With r2SCAN meta-GGA, we obtain for LaY₃Co₂In₂ intermetallic (Cm) (+1% biaxial strain parallel to (001)) a longest center-to-vertex distance in the La coordination polyhedron of 2.497 Å and a lattice strain Δd/d_0 of the (001) planes of -0.616 %.
With r2SCAN meta-GGA, we obtain for LaZn₄Ga₂ intermetallic (Cmmm) (P = 10 GPa) a longest center-to-vertex distance in the La coordination polyhedron of 3.340 Å and a relative change in volume ΔV/V_0 of -9.387 %.
Calculations on La₄RhAg₃ intermetallic (Pmm2) (-1.5% biaxial strain parallel to (100)) with r2SCAN meta-GGA yield a longest center-to-vertex distance in the La coordination polyhedron of 3.359 Å and a lattice strain Δd/d_0 of the (100) planes of 2.047 %.
With r2SCAN meta-GGA, we obtain for La₆GeTe₃S₂ (C2/m) (+1.2% axial strain in the [010] direction) a longest center-to-vertex distance in the La coordination polyhedron of 3.290 Å and an average strain perpendicular to the loading direction of -0.367 %.
With DFT (PBEsol), we obtain for LaCe₂In₂ intermetallic (Imm2) (-1.6% axial strain in the [100] direction) a longest center-to-vertex distance in the La coordination polyhedron of 3.856 Å and an average strain perpendicular to the loading direction of 0.709 %.
With r2SCAN meta-GGA, we obtain for LaFeO3 (Imma) a longest center-to-vertex distance in the La coordination polyhedron of 3.237 Å.
Calculations on La₃B₂C₂N₂ (C2/m) (+1% biaxial strain parallel to (100)) with r2SCAN meta-GGA yield a longest center-to-vertex distance in the La coordination polyhedron of 2.902 Å and a lattice strain Δd/d_0 of the (100) planes of -0.498 %.
Calculations on double perovskite NaLa₂TaO₆ (+1.6% biaxial strain parallel to (100)) with r2SCAN meta-GGA yield a longest center-to-vertex distance in the La coordination polyhedron of 2.874 Å and a lattice strain Δd/d_0 of the (100) planes of -1.116 %.
With r2SCAN meta-GGA, we obtain for LaPt4CuGa2 (C2/m) (+1.5% biaxial strain in the (001) plane) a longest center-to-vertex distance in the La coordination polyhedron of 3.136 Å and a lattice strain Δd/d_0 of the (001) planes of -1.488 %.
With r2SCAN meta-GGA, we obtain for lanthanum copper germanide (La₃Cu₂Ge₄) (C2/m) (+2.4% axial strain in the [100] direction) a longest center-to-vertex distance in the La coordination polyhedron of 3.450 Å and an average strain perpendicular to the loading direction of -0.481 %.
With r2SCAN meta-GGA, we obtain for lanthanum iron aluminum oxide (La₃FeAl₂O₉) (Cmmm) (-0.8% axial strain in the [010] direction) a longest center-to-vertex distance in the La coordination polyhedron of 2.736 Å and an average strain perpendicular to the loading direction of 0.194 %.
Calculations on La4GeSi3 (Pmm2) with r2SCAN meta-GGA yield a longest center-to-vertex distance in the La coordination polyhedron of 3.335 Å.
Calculations on La₄Ge₂SSe (Cmmm) (P = 1 GPa) with r2SCAN meta-GGA yield a longest center-to-vertex distance in the La coordination polyhedron of 3.094 Å and a relative change in volume ΔV/V_0 of -1.463 %.
With HSE06 hybrid DFT, we obtain for La₃TiO₄Cl₅ (Pnma) (-2% biaxial strain parallel to (100)) a longest center-to-vertex distance in the La coordination polyhedron of 2.276 Å and a lattice strain Δd/d_0 of the (100) planes of 2.173 %.
Calculations on LaSn (Cmcm) with r2SCAN meta-GGA yield a longest center-to-vertex distance in the La coordination polyhedron of 3.604 Å.
Calculations on LaIrPd intermetallic (Imma) (+1.5% biaxial strain parallel to (001)) with r2SCAN meta-GGA yield a longest center-to-vertex distance in the La coordination polyhedron of 3.413 Å and a lattice strain Δd/d_0 of the (001) planes of -2.035 %.